Computed values

[r2SCAN+rVV10] Al,P-codoped polar orthorhombic Hf₀.₅Zr₀.₅O₂ (Pca2₁) with 6.25% Al and 6.25% P on the cation sites, fully relaxed, one Hf₁₄Zr₁₄Al₂P₂O₆₄ special quasirandom structure (SQS), single-domain, x_1 along the long axis and x_3 along P, with P referenced to fluorite: clamped-ion C33 = 429 GPa